Computed values

| crystal | case | functional | remark | result |
|---|---|---|---|---|
| glassy InGaZnO4 | O atom (of a hydroxyl; neighbours Ga at 1.93 Å (which has 4 O), Ga at 1.95 Å (5 O); H at 0.978 Å; 0.98 Å from the defect) at interstitial H (charge +1; as a hydroxyl; nearest metals Ga at 2.4 Å, Ga at 2.5 Å, Zn at 2.7 Å, Ga at 3.0 Å and Ga at 3.1 Å), broadened by 1 eV, energy scale aligned to the experimental peak of ZnO | r²SCAN with half a core hole | not checked against measurements; a learned potential made the glass | height of the only peak in the O K-edge absorption cross-section 1.91 Mb |
| wurtzite Al0.67Sc0.33N with O on 6.25% of the anion sites and compensating vacancies on 2.08% of the cation sites | stress-free, one quasi-random Al31Sc16N45O3 cell, lowest unconstrained path found for polarization reversal in 48 formula units | PBEsol | not checked against measurements | polarization switching barrier 58.2 meV per formula unit |
| gaseous AlMe(NMe3) | name: methyl(trimethylamine)aluminium | ωB97M-V//ωB97X-D3(BJ) | not checked against measurements | ionization energy without geometry relaxation 6.35 eV; adiabatic ionization potential 6.02 eV |
| WSi2 (tungsten disilicide) | [1-10] step on the (110) surface, C11b structure, unreconstructed, one layer high, from the vicinal (1 1 -1) surface with terraces 7.8 Å wide, second lowest-energy edge termination in PBEsol at midway chemical potentials, whose least coordinated atom is Si with 5 neighbours, stoichiometric, mean over the Si atoms with 8 neighbours within 3.13 Å | PBEsol | - | atomic shift from the bulk-truncated position perpendicular to the vicinal plane (positive toward the vacuum) -0.01 angstrom; mean bond-length relaxation (d − d_bulk)/d_bulk -0.7 % |
| Si (silicon) | C-In pair (C(Si)–In(Si)), charge -1, C3v symmetry, atom: the defect's C, with 3 Si and 1 In as neighbours | r²SCAN | - | on-site force constant along the stiffest axis (all other atoms fixed) 16.7 eV/Å²; on-site force constant along the intermediate principal axis (all other atoms fixed) 16.4 eV/Å²; minimum principal value of the onsite force-constant tensor Φ_ii (all other atoms clamped) 10.9 eV/Å² |
| non-crystalline SiO2 with 4.1 surface OH groups per square nanometer | reaction O-H* + MoOF4 → O-MoOF3* + HF at a full inhibitor layer of (dimethylamino)trimethylsilane (bound by SiMe3(NMe2) + H* → SiC3H9* + C2H7N; 2.8 per nm²), less one molecule per cell,, at a gas pressure of 10 Pa, in a 1.45 nm² simulation cell | transition-state theory on r²SCAN+rVV10 | not checked against measurements; one patch of a glass that a learned potential made; the slab has a lower form; with estimated vibrations | Arrhenius activation energy of the reaction from the adsorbed state at 400 °C 1.00 eV; log₁₀ of the Arrhenius prefactor for the surface reaction starting from the adsorbed state, in s⁻¹, at 400 °C 13.2; lg(k/s⁻¹) for the reaction starting from the adsorbed state, 400 °C 5.7; log10 of the reverse rate constant in s⁻¹ at 400 °C 7.9; activation energy from the local Arrhenius slope for gaseous product desorption at 400 °C 0.71 eV; log10(A_des / s⁻¹) for the gaseous product at 400 °C 15.1 |
| Si-Si bond cleavage in Si(SiH3)F2-SiH3 (a cluster model of silicon) by HF in aqueous solution | extra explicit waters: 4, etchant: 1 M, mechanism: associative | ωB97M-V/SMD//B3LYP-D4 | this method missed its lab check | electronic energy of the reactant complex relative to the isolated reactants -32.1 kJ/mol; ΔE_elec of TS1 (Si–F formation, H transfer) vs. separated reactants -31.6 kJ/mol; adduct-intermediate electronic energy measured from the reactants at infinite separation -52.2 kJ/mol; electronic energy of the second transition state relative to the separated reactants (Si-Si breaks and 2 H transfers) 23.1 kJ/mol; product complex (PC) electronic energy relative to infinitely separated reactants -166.0 kJ/mol |
| gas-phase addition reaction of MoOF4 with CH3OH giving Mo(CH3O)(OH)F4 | - | CCSD(T)//ωB97X-D3(BJ) | not checked against measurements | ΔH_rxn at 298 K 16.6 kJ/mol |
| the reaction Ni(iPr-amd)2* → Ni(CH3CH(CH3)NC(CH2)NCH(CH3)CH3)(iPr-amd)* + H* on Ni/Si-terminated NiSi(111) | iPr-amd: N,N'-diisopropylacetamidinate | harmonic transition-state theory on r²SCAN+rVV10//rev-vdW-DF2 | the same calculation in rev-vdW-DF2 missed its lab check on barriers | log10(k_f/s⁻¹) at 200 °C 0.7; log10(k_f/s⁻¹) at 300 °C 2.7; log10(k_f/s⁻¹) at 400 °C 4.1; lg(k_rev/s⁻¹) at 300 °C, site-normalised, unit coverages -8.9; common logarithm of the reaction probability per molecule striking the surface from the gas at 300 °C 0.0 |
| a-InGaZnO (In:Ga:Zn = 3:1:1) | In atom (neighbours O at 1.98, 2.04, 2.09 and 2.10 Å; nearest metal In at 3.06 Å; 2.56 Å from the defect) at an O vacancy (charge +1; the missing O was bonded to 4 In; nearest metals In at 2.1 Å, In at 2.2 Å, In at 2.6 Å, In at 2.6 Å and In at 3.7 Å) | HSE06 on r²SCAN geometries | not checked against measurements; a learned potential made the glass; the structure isn't a minimum in HSE06; it may ionize in a larger cell; this method's Ga and In couplings were 30 to 70% too small in two measured radicals; the isotropic part lacks core polarization; this form is never the stable one in HSE06 | ¹¹⁵In Fermi contact hyperfine coupling 108 MHz; ¹¹⁵In A-tensor principal value (smallest by absolute value) 107 MHz; middle eigenvalue of the In-115 hyperfine matrix (ordered by magnitude) 107 MHz; principal ¹¹⁵In hyperfine coupling constant of greatest magnitude 110 MHz |
| aqueous cleavage of the Ge-Ge bond of Ge(OH)2-Ge on an edge of a ten-atom cage cut from germanium and capped with H, as on a (100) face (a cluster model of germanium) by HF | extra explicit waters: 3, etchant: 1 M, mechanism: associative | ωB97M-V/SMD//B3LYP-D4 | this method missed its lab check | electronic energy of the reactant complex relative to the isolated reactants -46.9 kJ/mol; electronic energy of TS1 (Ge–F bond formation and 2 H transfers) relative to the separated reactants 3.3 kJ/mol; E_el(INT1, adduct) − E_el(separated reactants) -6.6 kJ/mol; second-transition-state electronic energy ΔE measured from the isolated reactants (Ge–Ge bond scission) 55.6 kJ/mol; electronic energy of the second intermediate (bond cleaved, new group on the central atom) relative to the separated reactants 53.1 kJ/mol; electronic energy change from the separated reactants to transition state 3 (hydrogen transfer) 66.8 kJ/mol |
| CH3CH2NHCH3 adsorbed on the Ru(0001) surface | - | rev-vdW-DF2 | this method missed its lab check | E_ad (negative = bound) -1.42 eV; formation energy E_f with respect to gaseous CH4, NH3 and H2 1.01 eV |